Q: What does HSE06 ΔSCF on r2SCAN geometries give for an In atom (neighbours O at 2.02, 2.05, 2.13, 2.14 and 2.62 Å; nearest metal Zn at 3.08 Å; 2.41 Å from the defect) at an O vacancy (charge +2; the missing O was bonded to 3 In and 1 Zn; nearest metals In at 2.2 Å, In at 2.4 Å, In at 2.8 Å, In at 3.3 Å and Zn at 3.5 Å) in a-InGaZnO₄ at a low density of 5.53 g/cm³ (remark: not checked against measurements; a learned potential made the glass; includes a lasting rearrangement of the glass; without the cell's charged background, about 0.2 eV higher per unit of positive charge)?
A: The In 3d core-level binding energy shift relative to the In average in the defect-free film is 0.20 eV.

Task: estimate the PBEsol ΔSCF on r2SCAN geometries result for Cd on In's site in bixbyite In2O3 in Ia-3 (charge -1, on the In site with 6 O at 2.13 to 2.23 Å, atom: In with 6 O at 2.14 to 2.20 Å, 3.4 Å from the defect) (remark: such values missed their lab check, which had only other elements).
Answer: In 3d binding energy shift with respect to the corresponding site in the pristine bulk -0.41 eV and In 3d BE shift referenced to the mean over In sites in the pristine host -0.44 eV